| compound | space group | method | shear modulus G [GPa] | Young modulus [GPa] |
|---|---|---|---|---|
| ZrTeS | P3m1 | r²SCAN+rVV10 | 21 | 51 |
| K3Zn2F7 | I4/mmm | DFT (r2SCAN) | 28 | 74 |
| ScTi3N | Pmn2_1 | DFT (r2SCAN) | 59 | 151 |
| Zr2GaC MAX phase | - | DFT (LDA) | 95 | 234 |
| Sr2Ta5O9 | P4/mmm | DFT (r2SCAN) | 120 | 304 |
| SrTi7Ta8C16 | P-1 | DFT (r2SCAN) | 200 | 482 |
| Y2Cd3In3 | Pmmm | DFT (r2SCAN) | 37 | 94 |
| nickel(II) stannate (NiSnO3) | R-3 | r²SCAN+U | 83 | 216 |
| LaNi | Cmcm | r²SCAN+rVV10 | 14 | 39 |
| W3Mn20C6 | R-3m | DFT (r2SCAN) | 100 | 244 |
| BaPt2In3 | C2/m | DFT (r2SCAN) | 29 | 78 |
| Mg2TaIr3 | Cmmm | DFT (r2SCAN) | 98 | 252 |